Calculated properties

Formula  Symmetry  Functional  Remark  Result
MnIrCoSi  Imm2, no. 44  MACE-MPA-0 (machine-learned potential)  -  polycrystalline shear modulus in the Voigt-Reuss-Hill approximation 68.95 GPa; VRH Young's modulus 187.8 GPa; ν (Hill average) 0.362; v_L (polycrystal) 5.362 km s⁻¹; transverse elastic wave velocity in the polycrystal 2.492 km s⁻¹; Debye temperature from elastic wave velocities 360.1 K
Ni2InSn3  Pn-3m, no. 224  SevenNet-l3i5 (machine-learned potential)  -  polycrystalline shear modulus in the Voigt-Reuss-Hill approximation 20.41 GPa; VRH Young's modulus 56.26 GPa; maximum phonon frequency at Γ (simulation cell) 146.7 cm^-1; E_mix (ref. NiSn2 and NiIn2, both Fm-3m) -28.82 meV atom⁻¹; ν (Hill average) 0.379; v_L (polycrystal) 3.628 km s⁻¹
Pd2Cu7AlSn2  Imm2, no. 44  PET-OMat-S (machine-learned potential)  -  polycrystalline shear modulus in the Voigt-Reuss-Hill approximation 30.05 GPa; VRH Young's modulus 83.18 GPa; maximum phonon frequency at Γ (simulation cell) 274.3 cm^-1; E_mix (ref. Pd2Cu7Sn3 and Pd2Cu7Al3, both Imm2) 0.944 meV atom⁻¹; ν (Hill average) 0.384; v_L (polycrystal) 4.231 km s⁻¹
Ga4B2As3Sb3  P3m1, no. 156  MACE-MPA-0 (machine-learned potential)  -  polycrystalline shear modulus in the Voigt-Reuss-Hill approximation 23.22 GPa; VRH Young's modulus 61.72 GPa; C11 80.31 GPa; C12 40.62 GPa; C13 45.31 GPa; C33 133.3 GPa
NaScAsPO7  P1, no. 1  MACE-MPA-0 (machine-learned potential)  -  polycrystalline shear modulus in the Voigt-Reuss-Hill approximation 47.17 GPa; VRH Young's modulus 121.8 GPa; maximum phonon frequency at Γ (simulation cell) 1022 cm^-1; E_mix (ref. NaScAs2O7 and NaScP2O7, both C2) -1.158 meV atom⁻¹; ν (Hill average) 0.291; v_L (polycrystal) 6.911 km s⁻¹
LaRh2O6  P-31m  MACE-MPA-0 (machine-learned potential)  -  polycrystalline shear modulus in the Voigt-Reuss-Hill approximation 44.56 GPa; VRH Young's modulus 120.2 GPa; C11 209.3 GPa; C12 106.7 GPa; C13 104.0 GPa; C33 160.3 GPa
SrPt2In2  P21/m  SevenNet-l3i5 (machine-learned potential)  -  polycrystalline shear modulus in the Voigt-Reuss-Hill approximation 10.53 GPa; VRH Young's modulus 30.11 GPa; ν (Hill average) 0.430
CaZnO2  P3121  MACE-MPA-0 (machine-learned potential)  -  polycrystalline shear modulus in the Voigt-Reuss-Hill approximation 22.16 GPa; VRH Young's modulus 61.79 GPa; C11 137.9 GPa; C12 107.2 GPa; C13 63.79 GPa; C33 135.7 GPa
Sc3RhCo2  P4/mmm, no. 123  MACE-MPA-0 (machine-learned potential)  -  polycrystalline shear modulus in the Voigt-Reuss-Hill approximation 59.68 GPa; VRH Young's modulus 154.8 GPa; C11 230.5 GPa; C12 73.18 GPa; C13 78.01 GPa; C33 225.9 GPa
HfSiC2  Pmc21  PET-OMat-S (machine-learned potential)  doubtful: the cell is unstable against strain in DFT  polycrystalline shear modulus in the Voigt-Reuss-Hill approximation 63.62 GPa; VRH Young's modulus 169.8 GPa; ν (Hill average) 0.334; v_L (polycrystal) 5.842 km s⁻¹; transverse elastic wave velocity in the polycrystal 2.915 km s⁻¹; Debye temperature from elastic wave velocities 416.4 K
Ca3PbAg4Bi4  Cm, no. 8  MACE-MPA-0 (machine-learned potential)  -  polycrystalline shear modulus in the Voigt-Reuss-Hill approximation 13.36 GPa; VRH Young's modulus 35.83 GPa; maximum phonon frequency at Γ (simulation cell) 148.1 cm^-1; E_mix (ref. CaAgBi and PbAgBi, both P63mc) 12.63 meV atom⁻¹; ν (Hill average) 0.341; v_L (polycrystal) 2.631 km s⁻¹
LiCuIn4P2S4  Pmn21  PET-OMat-S (machine-learned potential)  -  polycrystalline shear modulus in the Voigt-Reuss-Hill approximation 24.37 GPa; VRH Young's modulus 63.18 GPa; maximum phonon frequency at Γ (simulation cell) 378.2 cm^-1; ν (Hill average) 0.296; v_L (polycrystal) 4.477 km s⁻¹; transverse elastic wave velocity in the polycrystal 2.410 km s⁻¹
Y3Au2Al7  R-3m, no. 166  MACE-MPA-0 (machine-learned potential)  -  polycrystalline shear modulus in the Voigt-Reuss-Hill approximation 46.21 GPa; VRH Young's modulus 118.1 GPa; C11 144.8 GPa; C12 52.22 GPa; C13 60.66 GPa; C33 162.7 GPa
Lu3NiPd2Pb3  P-6  SevenNet-l3i5 (machine-learned potential)  -  polycrystalline shear modulus in the Voigt-Reuss-Hill approximation 21.05 GPa; VRH Young's modulus 58.41 GPa; maximum phonon frequency at Γ (simulation cell) 152.0 cm^-1; E_mix (ref. LuNiPb and LuPdPb, both P-62m) 12.48 meV atom⁻¹; ν (Hill average) 0.387; v_L (polycrystal) 3.081 km s⁻¹
Sc5As4S  Immm, no. 71  MACE-MPA-0 (machine-learned potential)  -  polycrystalline shear modulus in the Voigt-Reuss-Hill approximation 59.82 GPa; VRH Young's modulus 145.3 GPa; ν (Hill average) 0.215; v_L (polycrystal) 5.987 km s⁻¹; transverse elastic wave velocity in the polycrystal 3.608 km s⁻¹; Debye temperature from elastic wave velocities 436.8 K
Fr2VOF5  I4mm  PET-MAD-S 1.6 (machine-learned potential)  -  polycrystalline shear modulus in the Voigt-Reuss-Hill approximation 8.42 GPa; VRH Young's modulus 22.88 GPa; C11 40.32 GPa; C12 20.12 GPa; C13 21.59 GPa; C33 34.59 GPa
FeGaAl  I4mm, no. 107  SevenNet-l3i5 (machine-learned potential)  -  polycrystalline shear modulus in the Voigt-Reuss-Hill approximation 56.98 GPa; VRH Young's modulus 150.7 GPa; C11 154.7 GPa; C12 113.6 GPa; C13 126.5 GPa; C33 299.6 GPa
SrCaIr3Rh  R3m, no. 160  PET-MAD-S 1.6 (machine-learned potential)  -  polycrystalline shear modulus in the Voigt-Reuss-Hill approximation 53.67 GPa; VRH Young's modulus 143.5 GPa; maximum phonon frequency at Γ (simulation cell) 207.5 cm^-1; E_mix (ref. Sr2Ir3Rh and Ca2Ir3Rh, both R-3m) 12.86 meV atom⁻¹; ν (Hill average) 0.337; v_L (polycrystal) 4.233 km s⁻¹
Nb2MoSiGe  Pmc2_1, no. 26  PET-OMat-S (machine-learned potential)  -  polycrystalline shear modulus in the Voigt-Reuss-Hill approximation 96.59 GPa; VRH Young's modulus 247.5 GPa; maximum phonon frequency at Γ (simulation cell) 405.7 cm^-1; E_mix (ref. Nb2MoSi2 and Nb2MoGe2, both P4/mbm) 2.057 meV atom⁻¹; ν (Hill average) 0.281; v_L (polycrystal) 6.329 km s⁻¹
Cs2SrSn2S4  C2/m, no. 12  PET-OMAD-S (machine-learned potential)  -  polycrystalline shear modulus in the Voigt-Reuss-Hill approximation 7.82 GPa; VRH Young's modulus 21.00 GPa; ν (Hill average) 0.343; v_L (polycrystal) 2.765 km s⁻¹; transverse elastic wave velocity in the polycrystal 1.353 km s⁻¹; Debye temperature from elastic wave velocities 143.9 K
LaYZn2In2  P-3m1  PET-MAD-S 1.6 (machine-learned potential)  -  polycrystalline shear modulus in the Voigt-Reuss-Hill approximation 43.34 GPa; VRH Young's modulus 106.5 GPa; C11 141.4 GPa; C12 39.68 GPa; C13 40.53 GPa; C33 82.64 GPa
Sr2WO5  C2, no. 5  MACE-MPA-0 (machine-learned potential)  -  polycrystalline shear modulus in the Voigt-Reuss-Hill approximation 18.62 GPa; VRH Young's modulus 50.30 GPa; maximum phonon frequency at Γ (simulation cell) 762.4 cm^-1; ν (Hill average) 0.350; v_L (polycrystal) 3.976 km s⁻¹; transverse elastic wave velocity in the polycrystal 1.908 km s⁻¹
Fe2Co2Al  R-3m, no. 166  EAM (force field)  -  polycrystalline shear modulus in the Voigt-Reuss-Hill approximation 67.37 GPa; VRH Young's modulus 176.1 GPa; C11 275.8 GPa; C12 109.7 GPa; C13 85.98 GPa; C33 254.6 GPa
Al2SbP  P-4m2, no. 115  PET-MAD-S 1.6 (machine-learned potential)  -  polycrystalline shear modulus in the Voigt-Reuss-Hill approximation 35.17 GPa; VRH Young's modulus 88.87 GPa; E_mix (ref. AlP and AlSb, both F-43m) 82.17 meV atom⁻¹; ν (Hill average) 0.264; v_L (polycrystal) 5.618 km s⁻¹; transverse elastic wave velocity in the polycrystal 3.183 km s⁻¹
Be4FeRu3Si4  Imm2  SevenNet-0 (machine-learned potential)  -  polycrystalline shear modulus in the Voigt-Reuss-Hill approximation 58.17 GPa; VRH Young's modulus 157.2 GPa; maximum phonon frequency at Γ (simulation cell) 427.8 cm^-1; E_mix (ref. BeRuSi and BeFeSi, both I4mm) 36.22 meV atom⁻¹; ν (Hill average) 0.352; v_L (polycrystal) 6.351 km s⁻¹
Ca2Mg10Al3Ga  C2, no. 5  PET-OMat-S (machine-learned potential)  -  polycrystalline shear modulus in the Voigt-Reuss-Hill approximation 14.92 GPa; VRH Young's modulus 38.68 GPa; maximum phonon frequency at Γ (simulation cell) 303.3 cm^-1; ν (Hill average) 0.296; v_L (polycrystal) 4.981 km s⁻¹; transverse elastic wave velocity in the polycrystal 2.681 km s⁻¹
Al3GaSb2As2  Amm2  DFT (PBEsol)  doubtful: two programs disagree under PBEsol  polycrystalline shear modulus in the Voigt-Reuss-Hill approximation 19.55 GPa; VRH Young's modulus 52.54 GPa; ν (Hill average) 0.344; H_V (empirical estimate) 2.953 GPa; v_L (polycrystal) 4.448 km s⁻¹; transverse elastic wave velocity in the polycrystal 2.171 km s⁻¹
Sc2Ni3Si  P6_3/mmc, no. 194  PET-OMat-S (machine-learned potential)  -  polycrystalline shear modulus in the Voigt-Reuss-Hill approximation 78.45 GPa; VRH Young's modulus 198.4 GPa; C11 265.9 GPa; C12 70.04 GPa; C13 78.12 GPa; C33 278.9 GPa
Rh2NiGa3  P4/mmm  MACE-MPA-0 (machine-learned potential)  -  polycrystalline shear modulus in the Voigt-Reuss-Hill approximation 51.74 GPa; VRH Young's modulus 141.1 GPa; C11 219.7 GPa; C12 152.7 GPa; C13 146.9 GPa; C33 219.4 GPa
NiCu2Zn3  P-3m1, no. 164  PET-OMat-S (machine-learned potential)  -  polycrystalline shear modulus in the Voigt-Reuss-Hill approximation 31.46 GPa; VRH Young's modulus 86.97 GPa; C11 208.7 GPa; C12 93.78 GPa; C13 67.38 GPa; C33 232.5 GPa
GdAgSi  P-62m  SevenNet-0 (machine-learned potential)  -  polycrystalline shear modulus in the Voigt-Reuss-Hill approximation 32.34 GPa; VRH Young's modulus 86.19 GPa; C11 119.5 GPa; C12 61.56 GPa; C13 69.24 GPa; C33 136.4 GPa
Ge4Sn4SeS3Te4  Pm, no. 6  PET-OMAD-S (machine-learned potential)  -  polycrystalline shear modulus in the Voigt-Reuss-Hill approximation 20.69 GPa; VRH Young's modulus 52.99 GPa; maximum phonon frequency at Γ (simulation cell) 212.4 cm^-1; E_mix (ref. GeSnSTe and GeSnSeTe, both R3m) 1.708 meV atom⁻¹; ν (Hill average) 0.281; v_L (polycrystal) 3.378 km s⁻¹